Relaxed structures from a DFT study of interstitial Li at the threading edge (a-type) dislocation in GaN (P63mc)

They can include metastable forms and reference structures, such as a clean host or a free molecule. Learned potentials proposed many of the starting structures, and made any amorphous part.

The defect in the dipole's cell (Ga340LiN340, charge +1), relaxed in r2SCAN:
681
Lattice="27.1075 0 -0.0001 1.6682 27.6389 -0.0003 0 0 10.3674" pbc="T T T"
Ga 19.431 0.186 0.002
Ga 22.789 0.193 0.006
Ga 16.034 0.358 0
Ga 26.216 0.365 0.008
Ga 2.513 0.541 0.004
Ga 5.907 0.702 0.001
Ga 9.262 0.712 0
Ga 21.125 2.897 -0.001
Ga 24.448 2.942 0
Ga 0.719 3.091 0.001
Ga 4.135 3.286 0
Ga 7.593 3.472 -0.001
Ga 24.303 8.397 -0.001
Ga 27.417 8.506 0
Ga 22.722 11.147 0
Ga 25.787 11.225 0.001
Ga 21.195 13.916 -0.001
Ga 24.247 13.935 0.004
Ga 27.248 14.143 0.003
Ga 3.106 14.43 -0.001
Ga 22.718 16.603 0.004
Ga 25.717 16.817 0.014
Ga 1.565 17.143 0.008
Ga 4.592 17.327 0.003
Ga 27.031 19.847 0.03
Ga 2.977 20.037 0.012
Ga 6.085 20.148 0.003
Ga 9.215 20.172 -0.001
Ga 28.247 22.69 0.022
Ga 4.378 22.839 0.006
Ga 7.614 22.912 0.001
Ga 22.758 25.037 0.02
Ga 19.274 25.234 0.002
Ga 26.3 25.292 0.026
Ga 2.58 25.446 0.009
Ga 5.931 25.59 0.003
Ga 9.242 25.643 0
Ga 24.139 19.257 0.188
Ga 25.179 22.645 0.169
N 21.168 8.383 1.946
N 24.303 8.402 1.947
N 18.044 8.454 1.944
N 27.418 8.518 1.946
N 14.958 8.605 1.941
N 3.351 8.735 1.938
N 11.947 8.822 1.929
N 6.18 9.142 1.891
N 9.133 9.206 1.881
N 19.659 11.203 1.938
N 22.721 11.162 1.939
N 25.776 11.245 1.941
N 16.632 11.36 1.937
N 1.674 11.455 1.939
N 13.642 11.567 1.933
N 4.606 11.771 1.923
N 10.709 11.84 1.917
N 7.649 11.927 1.915
N 21.202 13.939 1.93
N 24.235 13.963 1.935
N 18.206 14.109 1.932
N 27.223 14.178 1.94
N 15.225 14.327 1.934
N 3.079 14.456 1.936
N 12.247 14.542 1.93
N 6.116 14.627 1.931
N 9.198 14.653 1.928
N 22.72 16.647 1.919
N 19.76 16.829 1.923
N 25.688 16.885 1.944
N 16.798 17.086 1.933
N 1.543 17.167 1.946
N 4.577 17.343 1.942
N 13.797 17.275 1.935
N 7.659 17.417 1.938
N 10.746 17.393 1.936
N 21.338 19.504 1.892
N 18.441 19.826 1.927
N 15.417 20.005 1.936
N 12.335 20.125 1.941
N 6.083 20.152 1.947
N 9.214 20.177 1.944
N 20.589 22.431 1.941
N 17.294 22.656 1.945
N 14.062 22.809 1.948
N 19.437 0.152 1.971
N 22.788 0.157 1.974
N 16.039 0.322 1.964
N 26.208 0.324 1.969
N 2.507 0.504 1.967
N 12.643 0.524 1.963
N 5.903 0.678 1.969
N 9.26 0.691 1.968
N 17.813 2.929 1.962
N 21.124 2.874 1.962
N 24.445 2.913 1.964
N 0.717 3.057 1.964
N 14.451 3.087 1.96
N 4.132 3.25 1.967
N 11.045 3.292 1.965
N 7.591 3.461 1.98
N 19.518 5.631 1.955
N 22.769 5.614 1.956
N 16.256 5.725 1.956
N 26.043 5.679 1.958
N 2.265 5.835 1.962
N 12.941 5.898 1.958
N 5.68 6.103 1.973
N 9.526 6.177 1.969
N 24.098 19.584 1.975
N 27.032 19.871 1.956
N 2.974 20.048 1.95
N 25.017 22.501 1.976
N 28.228 22.664 1.969
N 4.375 22.824 1.958
N 7.613 22.902 1.954
N 10.839 22.895 1.951
N 22.767 24.988 1.993
N 19.281 25.194 1.968
N 26.275 25.238 1.983
N 2.57 25.409 1.967
N 15.884 25.409 1.958
N 5.926 25.566 1.963
N 9.24 25.624 1.961
N 12.545 25.568 1.959
Ga 19.458 2.015 2.591
Ga 22.786 2.017 2.594
Ga 16.096 2.166 2.591
Ga 26.166 2.162 2.595
Ga 2.463 2.341 2.597
Ga 12.705 2.366 2.593
Ga 5.892 2.533 2.599
Ga 9.291 2.55 2.596
Ga 21.137 4.721 2.591
Ga 17.864 4.777 2.589
Ga 24.418 4.758 2.592
Ga 0.636 4.891 2.593
Ga 14.554 4.925 2.588
Ga 4.026 5.082 2.598
Ga 11.168 5.13 2.593
Ga 7.578 5.322 2.633
Ga 19.583 7.473 2.591
Ga 22.742 7.455 2.592
Ga 25.9 7.517 2.593
Ga 16.446 7.565 2.589
Ga 1.918 7.656 2.595
Ga 13.356 7.719 2.589
Ga 4.95 7.867 2.595
Ga 10.36 7.929 2.588
Ga 21.178 10.215 2.591
Ga 24.272 10.234 2.593
Ga 18.098 10.29 2.589
Ga 15.066 10.447 2.587
Ga 27.344 10.351 2.594
Ga 3.248 10.571 2.59
Ga 12.077 10.659 2.583
Ga 6.167 10.937 2.587
Ga 9.162 10.986 2.582
Ga 19.659 13.025 2.588
Ga 22.724 12.98 2.591
Ga 25.786 13.067 2.593
Ga 16.649 13.196 2.585
Ga 1.682 13.289 2.59
Ga 13.667 13.407 2.583
Ga 4.644 13.581 2.59
Ga 10.696 13.646 2.586
Ga 7.665 13.722 2.587
Ga 21.193 15.741 2.587
Ga 24.263 15.767 2.592
Ga 18.202 15.935 2.582
Ga 27.252 16.006 2.592
Ga 15.236 16.167 2.583
Ga 3.112 16.279 2.594
Ga 6.138 16.441 2.591
Ga 12.24 16.365 2.586
Ga 9.198 16.468 2.588
Ga 22.756 18.427 2.584
Ga 19.79 18.638 2.575
Ga 25.644 18.728 2.605
Ga 16.863 18.926 2.582
Ga 1.505 18.998 2.6
Ga 13.839 19.107 2.585
Ga 4.558 19.168 2.595
Ga 7.656 19.242 2.59
Ga 10.761 19.219 2.587
Ga 18.806 21.632 2.574
Ga 26.63 21.671 2.59
Ga 15.62 21.829 2.579
Ga 2.796 21.871 2.589
Ga 6.018 21.98 2.59
Ga 9.224 22.007 2.588
Ga 12.423 21.955 2.584
Ga 24.591 24.236 2.607
Ga 20.942 24.257 2.595
Ga 17.512 24.48 2.585
Ga 28.029 24.493 2.59
Ga 14.171 24.641 2.585
Ga 4.289 24.656 2.592
Ga 7.597 24.737 2.59
Ga 10.878 24.732 2.588
Ga 22.78 26.888 2.596
Ga 19.361 27.043 2.59
Ga 26.207 27.068 2.595
Ga 2.513 27.244 2.595
Ga 15.959 27.245 2.589
Ga 5.907 27.408 2.594
Ga 12.586 27.412 2.59
Ga 9.252 27.47 2.592
Ga 7.676 8.437 2.714
Ga 21.793 21.152 2.696
N 21.14 4.732 4.549
N 17.869 4.79 4.547
N 24.418 4.774 4.55
N 14.562 4.943 4.547
N 19.587 7.472 4.538
N 22.741 7.456 4.539
N 25.894 7.517 4.538
N 1.902 7.649 4.533
N 16.457 7.559 4.534
N 13.38 7.705 4.527
N 4.921 7.844 4.523
N 10.401 7.9 4.515
N 7.684 8.144 4.51
N 21.178 10.208 4.533
N 24.276 10.227 4.534
N 18.095 10.276 4.53
N 27.352 10.338 4.533
N 15.063 10.427 4.528
N 3.26 10.552 4.528
N 12.072 10.638 4.521
N 6.185 10.892 4.505
N 9.151 10.946 4.498
N 19.651 13.01 4.525
N 22.727 12.97 4.528
N 25.802 13.052 4.53
N 16.638 13.176 4.525
N 1.702 13.269 4.53
N 13.654 13.385 4.525
N 4.663 13.557 4.522
N 10.683 13.623 4.516
N 7.668 13.701 4.515
N 21.187 15.725 4.516
N 24.275 15.747 4.524
N 18.195 15.917 4.519
N 27.273 15.983 4.531
N 15.226 16.146 4.526
N 3.125 16.261 4.533
N 12.23 16.347 4.525
N 6.144 16.427 4.528
N 9.194 16.454 4.525
N 22.738 18.385 4.498
N 19.804 18.627 4.502
N 25.677 18.68 4.535
N 16.87 18.907 4.527
N 1.502 18.984 4.543
N 13.839 19.093 4.531
N 4.557 19.159 4.539
N 7.654 19.235 4.535
N 10.759 19.21 4.533
N 18.838 21.636 4.533
N 15.629 21.829 4.538
N 6.012 21.985 4.547
N 9.223 22.01 4.543
N 12.426 21.956 4.541
N 10.879 24.745 4.55
N 14.175 24.657 4.549
N 19.459 2.033 4.557
N 22.79 2.035 4.559
N 16.097 2.192 4.553
N 26.165 2.189 4.556
N 2.462 2.373 4.559
N 12.706 2.394 4.556
N 5.893 2.556 4.567
N 9.29 2.57 4.566
N 0.631 4.913 4.551
N 4.022 5.11 4.559
N 11.175 5.154 4.556
N 7.585 5.332 4.591
N 21.971 21.232 4.552
N 26.653 21.665 4.56
N 2.79 21.872 4.55
N 20.944 24.278 4.567
N 24.58 24.284 4.579
N 17.52 24.497 4.552
N 28.027 24.517 4.562
N 4.285 24.675 4.556
N 7.596 24.752 4.552
N 22.781 26.902 4.572
N 19.362 27.072 4.557
N 26.204 27.098 4.562
N 2.512 27.276 4.559
N 15.961 27.273 4.553
N 5.908 27.433 4.559
N 12.585 27.434 4.556
N 9.252 27.49 4.557
Ga 21.357 19.515 5.148
Ga 20.592 22.434 5.144
Ga 19.43 0.186 5.184
Ga 22.788 0.191 5.189
Ga 16.033 0.359 5.183
Ga 26.215 0.364 5.191
Ga 2.513 0.541 5.187
Ga 12.64 0.557 5.182
Ga 5.907 0.702 5.185
Ga 9.261 0.713 5.183
Ga 21.124 2.896 5.182
Ga 24.448 2.942 5.184
Ga 17.81 2.955 5.18
Ga 0.719 3.091 5.184
Ga 14.45 3.118 5.179
Ga 4.135 3.287 5.183
Ga 11.044 3.327 5.179
Ga 7.593 3.472 5.183
Ga 19.519 5.641 5.178
Ga 22.768 5.626 5.18
Ga 16.259 5.735 5.174
Ga 26.041 5.694 5.179
Ga 2.26 5.85 5.175
Ga 12.947 5.909 5.168
Ga 5.685 6.128 5.17
Ga 9.52 6.212 5.164
Ga 18.044 8.444 5.179
Ga 21.167 8.378 5.181
Ga 24.303 8.397 5.182
Ga 27.417 8.506 5.183
Ga 14.963 8.588 5.177
Ga 3.348 8.715 5.182
Ga 11.959 8.799 5.175
Ga 6.219 9.086 5.162
Ga 9.112 9.151 5.154
Ga 22.722 11.147 5.183
Ga 19.652 11.186 5.181
Ga 25.786 11.226 5.185
Ga 16.622 11.338 5.177
Ga 1.689 11.431 5.182
Ga 13.634 11.542 5.175
Ga 4.632 11.74 5.176
Ga 10.693 11.811 5.171
Ga 7.655 11.901 5.172
Ga 21.195 13.916 5.183
Ga 24.246 13.937 5.187
Ga 18.19 14.085 5.176
Ga 27.246 14.147 5.185
Ga 15.209 14.3 5.175
Ga 3.105 14.43 5.183
Ga 12.232 14.518 5.176
Ga 6.13 14.608 5.179
Ga 9.195 14.636 5.177
Ga 22.718 16.609 5.189
Ga 19.749 16.811 5.171
Ga 25.709 16.827 5.192
Ga 1.564 17.143 5.191
Ga 16.785 17.059 5.174
Ga 4.591 17.327 5.186
Ga 13.786 17.254 5.178
Ga 7.663 17.406 5.182
Ga 10.741 17.378 5.18
Ga 18.451 19.806 5.169
Ga 27.033 19.847 5.211
Ga 2.976 20.038 5.193
Ga 15.419 19.99 5.177
Ga 6.085 20.148 5.186
Ga 12.334 20.116 5.18
Ga 9.214 20.173 5.182
Ga 17.296 22.662 5.162
Ga 28.25 22.693 5.189
Ga 4.379 22.839 5.187
Ga 14.061 22.816 5.176
Ga 7.614 22.912 5.183
Ga 10.839 22.903 5.18
Ga 22.749 25.032 5.205
Ga 19.273 25.235 5.185
Ga 26.297 25.286 5.202
Ga 2.579 25.446 5.19
Ga 15.88 25.438 5.181
Ga 5.931 25.59 5.186
Ga 9.242 25.643 5.183
Ga 12.544 25.589 5.181
Ga 24.112 19.33 5.314
Ga 25.147 22.611 5.305
N 16.035 0.327 7.147
N 12.64 0.527 7.146
N 17.813 2.93 7.145
N 21.124 2.873 7.146
N 24.444 2.912 7.148
N 0.716 3.057 7.147
N 14.45 3.089 7.144
N 11.044 3.293 7.149
N 19.518 5.631 7.139
N 22.769 5.614 7.14
N 16.256 5.725 7.139
N 26.043 5.679 7.142
N 2.264 5.835 7.146
N 12.941 5.899 7.142
N 21.168 8.383 7.13
N 24.303 8.402 7.131
N 18.044 8.453 7.128
N 27.418 8.517 7.13
N 14.957 8.604 7.125
N 3.351 8.735 7.122
N 11.947 8.822 7.113
N 6.18 9.142 7.075
N 9.133 9.206 7.065
N 19.659 11.202 7.121
N 22.721 11.162 7.123
N 25.776 11.245 7.124
N 16.631 11.357 7.121
N 1.674 11.454 7.122
N 13.642 11.566 7.117
N 4.606 11.77 7.107
N 10.708 11.84 7.1
N 7.649 11.927 7.098
N 21.203 13.939 7.114
N 24.234 13.963 7.118
N 18.203 14.103 7.115
N 27.224 14.175 7.123
N 15.225 14.326 7.118
N 3.079 14.455 7.12
N 12.247 14.541 7.113
N 6.116 14.627 7.115
N 9.198 14.653 7.112
N 22.722 16.654 7.105
N 19.75 16.812 7.103
N 25.69 16.873 7.123
N 16.795 17.084 7.117
N 1.543 17.166 7.13
N 4.577 17.343 7.125
N 13.795 17.275 7.118
N 7.659 17.417 7.122
N 10.745 17.392 7.12
N 21.305 19.456 7.066
N 24.114 19.565 7.139
N 18.428 19.826 7.114
N 27.04 19.871 7.14
N 2.977 20.05 7.133
N 15.407 20.007 7.12
N 12.33 20.125 7.124
N 6.083 20.152 7.13
N 9.213 20.177 7.127
N 20.45 22.477 7.098
N 17.243 22.672 7.12
N 28.257 22.682 7.141
N 4.382 22.827 7.14
N 14.045 22.813 7.13
N 7.613 22.903 7.137
N 10.834 22.897 7.134
N 2.574 25.415 7.15
N 15.876 25.417 7.141
N 5.927 25.568 7.147
N 9.239 25.626 7.145
N 12.542 25.571 7.142
N 19.436 0.152 7.155
N 22.787 0.153 7.158
N 26.208 0.323 7.152
N 2.508 0.505 7.15
N 5.903 0.679 7.153
N 9.259 0.692 7.152
N 4.132 3.251 7.151
N 7.591 3.462 7.163
N 5.681 6.104 7.156
N 9.526 6.178 7.152
N 25.042 22.498 7.151
N 22.761 24.979 7.177
N 19.269 25.209 7.152
N 26.28 25.235 7.162
Ga 19.458 2.016 7.775
Ga 22.785 2.015 7.777
Ga 16.094 2.169 7.775
Ga 26.166 2.161 7.778
Ga 2.463 2.342 7.78
Ga 12.703 2.368 7.776
Ga 5.893 2.534 7.782
Ga 9.29 2.55 7.78
Ga 21.138 4.721 7.774
Ga 17.864 4.777 7.772
Ga 24.418 4.758 7.775
Ga 0.636 4.89 7.777
Ga 14.554 4.926 7.772
Ga 4.026 5.083 7.782
Ga 11.168 5.131 7.776
Ga 7.578 5.322 7.817
Ga 19.583 7.473 7.774
Ga 22.742 7.455 7.776
Ga 25.9 7.517 7.777
Ga 16.446 7.565 7.773
Ga 1.918 7.655 7.778
Ga 13.355 7.719 7.773
Ga 4.95 7.867 7.779
Ga 10.36 7.93 7.772
Ga 21.178 10.215 7.775
Ga 24.272 10.234 7.777
Ga 18.099 10.289 7.773
Ga 15.065 10.446 7.771
Ga 27.343 10.351 7.777
Ga 3.248 10.57 7.773
Ga 12.077 10.658 7.766
Ga 6.167 10.936 7.77
Ga 9.162 10.986 7.766
Ga 19.659 13.024 7.771
Ga 22.724 12.979 7.774
Ga 25.786 13.066 7.777
Ga 16.647 13.193 7.769
Ga 1.682 13.287 7.774
Ga 13.666 13.407 7.766
Ga 4.644 13.58 7.774
Ga 10.695 13.646 7.769
Ga 7.664 13.721 7.771
Ga 21.194 15.741 7.769
Ga 24.261 15.765 7.777
Ga 18.194 15.925 7.767
Ga 27.255 15.999 7.775
Ga 15.232 16.165 7.767
Ga 3.113 16.278 7.778
Ga 6.138 16.44 7.775
Ga 12.238 16.364 7.77
Ga 9.197 16.467 7.772
Ga 22.751 18.433 7.768
Ga 19.756 18.605 7.764
Ga 25.666 18.697 7.771
Ga 16.848 18.922 7.766
Ga 1.514 18.995 7.786
Ga 13.832 19.106 7.769
Ga 4.561 19.168 7.778
Ga 7.656 19.241 7.774
Ga 10.758 19.218 7.771
Ga 18.71 21.647 7.767
Ga 26.712 21.688 7.758
Ga 15.591 21.832 7.765
Ga 2.813 21.872 7.775
Ga 6.021 21.981 7.774
Ga 9.223 22.007 7.772
Ga 12.415 21.955 7.768
Ga 20.918 24.268 7.782
Ga 24.609 24.26 7.781
Ga 17.5 24.49 7.768
Ga 28.041 24.504 7.777
Ga 14.166 24.645 7.769
Ga 4.292 24.658 7.776
Ga 7.598 24.738 7.774
Ga 10.876 24.733 7.772
Ga 22.777 26.886 7.779
Ga 19.356 27.052 7.775
Ga 26.208 27.069 7.778
Ga 2.516 27.248 7.779
Ga 15.956 27.251 7.774
Ga 5.908 27.409 7.777
Ga 12.584 27.414 7.774
Ga 9.251 27.471 7.776
Ga 7.676 8.436 7.898
Ga 21.454 21.121 7.862
Li 24.027 21.213 8.087
N 21.983 21.236 9.635
N 19.459 2.034 9.74
N 22.79 2.036 9.742
N 16.097 2.192 9.737
N 26.166 2.19 9.739
N 2.462 2.373 9.743
N 12.706 2.393 9.74
N 9.29 2.57 9.75
N 21.14 4.733 9.732
N 17.869 4.79 9.731
N 24.418 4.775 9.733
N 0.631 4.913 9.734
N 14.563 4.943 9.731
N 4.022 5.11 9.743
N 11.175 5.154 9.74
N 19.587 7.472 9.721
N 22.741 7.456 9.723
N 25.894 7.518 9.722
N 1.903 7.649 9.716
N 16.457 7.559 9.717
N 13.38 7.705 9.711
N 4.921 7.843 9.707
N 10.401 7.9 9.699
N 7.684 8.144 9.693
N 21.178 10.208 9.716
N 24.276 10.227 9.718
N 18.095 10.276 9.714
N 27.352 10.337 9.717
N 15.063 10.428 9.712
N 3.26 10.552 9.712
N 12.072 10.639 9.705
N 6.185 10.892 9.689
N 9.151 10.946 9.682
N 19.651 13.011 9.708
N 22.727 12.97 9.712
N 25.803 13.051 9.714
N 16.639 13.177 9.71
N 1.704 13.267 9.714
N 13.654 13.385 9.709
N 4.663 13.557 9.706
N 10.683 13.624 9.7
N 7.668 13.701 9.698
N 21.186 15.724 9.698
N 24.278 15.746 9.708
N 18.199 15.921 9.705
N 27.278 15.979 9.714
N 15.228 16.146 9.71
N 3.126 16.261 9.716
N 12.231 16.347 9.709
N 6.145 16.427 9.711
N 9.195 16.454 9.709
N 22.75 18.385 9.678
N 19.823 18.635 9.691
N 25.688 18.671 9.704
N 16.877 18.908 9.71
N 1.503 18.985 9.728
N 13.842 19.094 9.715
N 4.557 19.16 9.723
N 7.655 19.235 9.719
N 10.76 19.21 9.717
N 18.854 21.639 9.726
N 26.644 21.663 9.727
N 15.635 21.829 9.725
N 2.786 21.873 9.736
N 6.011 21.985 9.731
N 9.223 22.01 9.727
N 12.428 21.956 9.726
N 24.583 24.287 9.749
N 17.522 24.495 9.735
N 28.027 24.514 9.747
N 4.285 24.675 9.74
N 10.879 24.745 9.734
N 14.176 24.656 9.733
N 7.596 24.752 9.736
N 19.363 27.072 9.742
N 26.205 27.099 9.744
N 2.513 27.275 9.743
N 15.962 27.272 9.738
N 5.908 27.432 9.743
N 12.586 27.434 9.74
N 9.252 27.49 9.741
N 5.894 2.556 9.751
N 7.585 5.331 9.774
N 20.95 24.278 9.751
N 22.782 26.905 9.754
Ga 9.52 6.212 10.348
Ga 6.22 9.086 10.345
Ga 9.112 9.151 10.338
Ga 21.385 19.523 10.345
Ga 12.64 0.557 10.366
Ga 17.81 2.955 10.364
Ga 14.45 3.117 10.363
Ga 11.044 3.327 10.363
Ga 19.519 5.641 10.362
Ga 22.769 5.626 10.364
Ga 16.259 5.735 10.358
Ga 26.041 5.694 10.363
Ga 2.26 5.85 10.359
Ga 12.948 5.909 10.352
Ga 5.685 6.127 10.354
Ga 18.044 8.444 10.363
Ga 21.167 8.378 10.365
Ga 14.963 8.588 10.361
Ga 3.348 8.715 10.366
Ga 11.959 8.799 10.358
Ga 19.652 11.186 10.365
Ga 16.623 11.338 10.361
Ga 1.69 11.43 10.366
Ga 13.634 11.542 10.358
Ga 4.633 11.74 10.36
Ga 10.693 11.811 10.355
Ga 7.655 11.901 10.355
Ga 18.192 14.087 10.361
Ga 15.21 14.3 10.359
Ga 12.232 14.518 10.36
Ga 6.13 14.608 10.363
Ga 9.195 14.636 10.361
Ga 19.754 16.815 10.36
Ga 16.787 17.06 10.359
Ga 13.787 17.254 10.362
Ga 7.663 17.406 10.366
Ga 10.741 17.378 10.364
Ga 18.46 19.804 10.357
Ga 15.423 19.989 10.362
Ga 12.336 20.116 10.364
Ga 20.63 22.439 10.353
Ga 17.305 22.662 10.359
Ga 14.065 22.816 10.363
Ga 10.84 22.903 10.365
Ga 15.881 25.437 10.365
Ga 12.545 25.588 10.365
